Q: What does HSE06+SOC give for holes in YAP (YAlO$_{3}$)?
A: The S at carrier concentration 1e+18 cm⁻³ and T = 300 K is 638 uV/K, the S at carrier concentration 1e+19 cm⁻³ and T = 300 K is 442 uV/K, the S at carrier concentration 1e+20 cm⁻³ and T = 300 K is 260 uV/K and the S at carrier concentration 1e+21 cm⁻³ and T = 300 K is 130 uV/K.

Q: What does HSE06+SOC give for electrons in SrCuTeF (P4/nmm)?
A: The S at carrier concentration 1e+18 cm⁻³ and T = 300 K is -379 uV/K, the S at carrier concentration 1e+19 cm⁻³ and T = 300 K is -192 uV/K, the S at carrier concentration 1e+20 cm⁻³ and T = 300 K is -70 uV/K and the S at carrier concentration 1e+21 cm⁻³ and T = 300 K is -41 uV/K.

Task: estimate the r2SCAN+SOC result for electrons in tetragonal Ga$_{2}$SbS$_{4}$ (P4/nnc).
Answer: S at carrier concentration 1e+18 cm⁻³ and T = 300 K -667 uV/K, S at carrier concentration 1e+19 cm⁻³ and T = 300 K -469 uV/K, S at carrier concentration 1e+20 cm⁻³ and T = 300 K -272 uV/K and S at carrier concentration 1e+21 cm⁻³ and T = 300 K -82 uV/K

Q: What does r2SCAN+SOC give for electrons in defect chalcopyrite HgAl$_{2}$Te$_{4}$?
A: The S at carrier concentration 1e+18 cm⁻³ and T = 300 K is -410 uV/K, the S at carrier concentration 1e+19 cm⁻³ and T = 300 K is -230 uV/K, the S at carrier concentration 1e+20 cm⁻³ and T = 300 K is -91 uV/K and the S at carrier concentration 1e+21 cm⁻³ and T = 300 K is -24 uV/K.

Q: What does HSE06+SOC give for holes in tetragonal strontium selenide (SrSe$_{2}$) (I4/mcm)?
A: The S at carrier concentration 1e+18 cm⁻³ and T = 300 K is 423 uV/K, the S at carrier concentration 1e+19 cm⁻³ and T = 300 K is 231 uV/K, the S at carrier concentration 1e+20 cm⁻³ and T = 300 K is 81 uV/K and the S at carrier concentration 1e+21 cm⁻³ and T = 300 K is 26 uV/K.

Task: estimate the r2SCAN+SOC result for electrons in hexagonal yttrium rhodium tin silicide (Y$_{3}$Rh$_{9}$Sn$_{3}$Si$_{2}$) (P$\bar{6}$2m) (remark: The undoped crystal's own electrons and holes change the coefficient by 10 μV/K or more up to 10²¹ per cm³ at 300 K, up to 10²¹ at 600 K and up to 10²¹ at 900 K, and the second set's often at heavier doping and lower temperature too. Those values hang on the overlap, and on giving electrons and holes the same relaxation time. HSE06 gives these bands no gap).
Answer: S at carrier concentration 1e+18 cm⁻³ and T = 300 K -7 uV/K, S at carrier concentration 1e+19 cm⁻³ and T = 300 K -7 uV/K, S at carrier concentration 1e+20 cm⁻³ and T = 300 K -9 uV/K and S at carrier concentration 1e+21 cm⁻³ and T = 300 K -19 uV/K

Task: estimate the r2SCAN+SOC result for holes in Sr2Cu2ZrS5 (C2/m) (remark: The undoped crystal's own electrons and holes change the coefficient by 10 μV/K or more up to 10¹⁸ per cm³ at 300 K, up to 10¹⁹ at 600 K and up to 10²⁰ at 900 K, and the second set's often at heavier doping and lower temperature too. Those values, of which some even have their sign reversed, hang on the gap, and on giving electrons and holes the same relaxation time. r2SCAN usually makes a gap too narrow. HSE06 gives these bands a gap of 0.91 eV).
Answer: S at carrier concentration 1e+18 cm⁻³ and T = 300 K 470 uV/K, S at carrier concentration 1e+19 cm⁻³ and T = 300 K 288 uV/K, S at carrier concentration 1e+20 cm⁻³ and T = 300 K 132 uV/K and S at carrier concentration 1e+21 cm⁻³ and T = 300 K 70 uV/K

Task: estimate the r2SCAN+SOC result for holes in Zn2SnO4 (P4122).
Answer: S at carrier concentration 1e+18 cm⁻³ and T = 300 K 785 uV/K, S at carrier concentration 1e+19 cm⁻³ and T = 300 K 587 uV/K, S at carrier concentration 1e+20 cm⁻³ and T = 300 K 390 uV/K and S at carrier concentration 1e+21 cm⁻³ and T = 300 K 198 uV/K

Task: estimate the r2SCAN+SOC result for electrons in chalcopyrite LiAlTe$_{2}$.
Answer: S at carrier concentration 1e+18 cm⁻³ and T = 300 K -420 uV/K, S at carrier concentration 1e+19 cm⁻³ and T = 300 K -241 uV/K, S at carrier concentration 1e+20 cm⁻³ and T = 300 K -123 uV/K and S at carrier concentration 1e+21 cm⁻³ and T = 300 K -49 uV/K

Q: What does r2SCAN+SOC give for electrons in monoclinic thorium selenide (ThSe$_{3}$) (P2$_{1}$/m)?
A: The S at carrier concentration 1e+18 cm⁻³ and T = 300 K is -558 uV/K, the S at carrier concentration 1e+19 cm⁻³ and T = 300 K is -363 uV/K, the S at carrier concentration 1e+20 cm⁻³ and T = 300 K is -183 uV/K and the S at carrier concentration 1e+21 cm⁻³ and T = 300 K is -45 uV/K.

Q: What does r2SCAN+SOC give for electrons in C4H14CdCl4N2 (P21/c)?
A: The S at carrier concentration 1e+18 cm⁻³ and T = 300 K is -488 uV/K, the S at carrier concentration 1e+19 cm⁻³ and T = 300 K is -293 uV/K, the S at carrier concentration 1e+20 cm⁻³ and T = 300 K is -123 uV/K and the S at carrier concentration 1e+21 cm⁻³ and T = 300 K is -21 uV/K.

Task: estimate the r2SCAN+SOC result for electrons in trigonal barium magnesium copper phosphide (Ba$_{3}$Mg$_{2}$Cu$_{2}$P$_{4}$) (P$\bar{3}$m1) (remark: The undoped crystal's own electrons and holes change the coefficient by 10 μV/K or more up to 10¹⁸ per cm³ at 300 K, up to 10¹⁹ at 600 K and up to 10²⁰ at 900 K, and the second set's often at heavier doping and lower temperature too. Those values, of which some even have their sign reversed, hang on the gap, and on giving electrons and holes the same relaxation time. r2SCAN usually makes a gap too narrow. HSE06 gives these bands a gap of 0.72 eV).
Answer: S at carrier concentration 1e+18 cm⁻³ and T = 300 K -446 uV/K, S at carrier concentration 1e+19 cm⁻³ and T = 300 K -363 uV/K, S at carrier concentration 1e+20 cm⁻³ and T = 300 K -170 uV/K and S at carrier concentration 1e+21 cm⁻³ and T = 300 K -40 uV/K

Q: What does hybrid DFT (HSE06) give for electrons in HoPO4 (I41/amd)?
A: The S at carrier concentration 1e+18 cm⁻³ and T = 300 K is -649 uV/K, the S at carrier concentration 1e+19 cm⁻³ and T = 300 K is -452 uV/K, the S at carrier concentration 1e+20 cm⁻³ and T = 300 K is -264 uV/K and the S at carrier concentration 1e+21 cm⁻³ and T = 300 K is -103 uV/K.

Q: What does r2SCAN+SOC give for holes in orthorhombic cesium palladium arsenide (Cs$_{2}$PdAs$_{2}$) (Cmcm) (remark: The undoped crystal's own electrons and holes change the coefficient by 10 μV/K or more up to 10¹⁹ per cm³ at 900 K, and the second set's often at heavier doping and lower temperature too. Those values hang on the gap, and on giving electrons and holes the same relaxation time. r2SCAN usually makes a gap too narrow. HSE06 gives these bands a gap of 1.40 eV)?
A: The S at carrier concentration 1e+18 cm⁻³ and T = 300 K is 640 uV/K, the S at carrier concentration 1e+19 cm⁻³ and T = 300 K is 442 uV/K, the S at carrier concentration 1e+20 cm⁻³ and T = 300 K is 254 uV/K and the S at carrier concentration 1e+21 cm⁻³ and T = 300 K is 101 uV/K.

Q: What does r2SCAN+SOC give for electrons in AgCuIn2Te4 (I-42m) (remark: The undoped crystal's own electrons and holes change the coefficient by 10 μV/K or more up to 10¹⁹ per cm³ at 600 K and up to 10¹⁹ at 900 K, and the second set's often at heavier doping and lower temperature too. Those values hang on the gap, and on giving electrons and holes the same relaxation time. r2SCAN usually makes a gap too narrow. HSE06 gives these bands a gap of 0.52 eV)?
A: The S at carrier concentration 1e+18 cm⁻³ and T = 300 K is -130 uV/K, the S at carrier concentration 1e+19 cm⁻³ and T = 300 K is -112 uV/K and the S at carrier concentration 1e+20 cm⁻³ and T = 300 K is -50 uV/K.

Q: What does HSE06+SOC give for electrons in monoclinic Pd$_{2}$GeO$_{6}$ (C2/m)?
A: The S at carrier concentration 1e+18 cm⁻³ and T = 300 K is -502 uV/K, the S at carrier concentration 1e+19 cm⁻³ and T = 300 K is -307 uV/K, the S at carrier concentration 1e+20 cm⁻³ and T = 300 K is -132 uV/K and the S at carrier concentration 1e+21 cm⁻³ and T = 300 K is -63 uV/K.

Q: What does r2SCAN+SOC give for holes in monoclinic titanium tin oxide (TiSnO$_{3}$) (P2$_{1}$/m)?
A: The S at carrier concentration 1e+18 cm⁻³ and T = 300 K is 575 uV/K, the S at carrier concentration 1e+19 cm⁻³ and T = 300 K is 378 uV/K, the S at carrier concentration 1e+20 cm⁻³ and T = 300 K is 187 uV/K and the S at carrier concentration 1e+21 cm⁻³ and T = 300 K is 53 uV/K.

Q: What does r2SCAN+SOC give for electrons in tetragonal cadmium zinc telluride (Cd$_{3}$ZnTe$_{4}$) (I$\bar{4}$2m)?
A: The S at carrier concentration 1e+18 cm⁻³ and T = 300 K is -200 uV/K and the S at carrier concentration 1e+19 cm⁻³ and T = 300 K is -65 uV/K.

Q: What does HSE06+SOC give for holes in orthorhombic SrGe$_{6}$N$_{8}$ (Imm2)?
A: The S at carrier concentration 1e+18 cm⁻³ and T = 300 K is 660 uV/K, the S at carrier concentration 1e+19 cm⁻³ and T = 300 K is 462 uV/K, the S at carrier concentration 1e+20 cm⁻³ and T = 300 K is 268 uV/K and the S at carrier concentration 1e+21 cm⁻³ and T = 300 K is 101 uV/K.

Task: estimate the r2SCAN+SOC result for holes in monoclinic Li$_{4}$SeO$_{5}$ (C2/c).
Answer: S at carrier concentration 1e+18 cm⁻³ and T = 300 K 689 uV/K, S at carrier concentration 1e+19 cm⁻³ and T = 300 K 491 uV/K, S at carrier concentration 1e+20 cm⁻³ and T = 300 K 296 uV/K and S at carrier concentration 1e+21 cm⁻³ and T = 300 K 124 uV/K

Task: estimate the HSE06+SOC result for electrons in rhombohedral strontium zinc rhenium oxide (Sr$_{4}$ZnRe$_{2}$O$_{12}$) (R$\bar{3}$m).
Answer: S at carrier concentration 1e+18 cm⁻³ and T = 300 K -728 uV/K, S at carrier concentration 1e+19 cm⁻³ and T = 300 K -530 uV/K, S at carrier concentration 1e+20 cm⁻³ and T = 300 K -332 uV/K and S at carrier concentration 1e+21 cm⁻³ and T = 300 K -140 uV/K

Q: What does r2SCAN+SOC give for holes in rhombohedral Bi2Se3 (R-3m) (remark: The undoped crystal's own electrons and holes change the coefficient by 10 μV/K or more up to 10¹⁸ per cm³ at 300 K, up to 10¹⁹ at 600 K and up to 10²⁰ at 900 K, and the second set's often at heavier doping and lower temperature too. Those values, of which some even have their sign reversed, hang on the gap, and on giving electrons and holes the same relaxation time. r2SCAN usually makes a gap too narrow. HSE06 gives these bands a gap of 0.09 eV)?
A: The S at carrier concentration 1e+18 cm⁻³ and T = 300 K is 110 uV/K, the S at carrier concentration 1e+19 cm⁻³ and T = 300 K is 189 uV/K, the S at carrier concentration 1e+20 cm⁻³ and T = 300 K is 146 uV/K and the S at carrier concentration 1e+21 cm⁻³ and T = 300 K is 47 uV/K.

Q: What does r2SCAN+SOC give for electrons in Rh2O3 (Pbcn) (remark: The undoped crystal's own electrons and holes change the coefficient by 10 μV/K or more up to 10¹⁹ per cm³ at 900 K, and the second set's often at heavier doping and lower temperature too. Those values hang on the gap, and on giving electrons and holes the same relaxation time. r2SCAN usually makes a gap too narrow. HSE06 gives these bands a gap of 2.53 eV)?
A: The S at carrier concentration 1e+18 cm⁻³ and T = 300 K is -622 uV/K, the S at carrier concentration 1e+19 cm⁻³ and T = 300 K is -424 uV/K, the S at carrier concentration 1e+20 cm⁻³ and T = 300 K is -233 uV/K and the S at carrier concentration 1e+21 cm⁻³ and T = 300 K is -85 uV/K.

Task: estimate the r2SCAN+SOC result for holes in grossite CaAl$_{4}$O$_{7}$.
Answer: S at carrier concentration 1e+18 cm⁻³ and T = 300 K 676 uV/K, S at carrier concentration 1e+19 cm⁻³ and T = 300 K 478 uV/K, S at carrier concentration 1e+20 cm⁻³ and T = 300 K 280 uV/K and S at carrier concentration 1e+21 cm⁻³ and T = 300 K 77 uV/K